Ti2CoNiPt2Zn2 (space group P-4m2, tetragonal) | r²SCAN with spin–orbit coupling | local orbital moment on Co for spin quantisation along the c axis 0.039 Bohr magnetons | Co orbital magnetic moment (spin quantization axis along [110]) 0.041 Bohr magnetons
ZrOsP (space group P-62m, hexagonal), 189Os Mössbauer spectroscopy | DFT-r2SCAN | Os quadrupole interaction eQV_zz -0.80 mm/s | EFG tensor eigenvalue V_zz for Os -1.12 ×10²¹ V/m² | asymmetry parameter η of the Os EFG tensor 0.29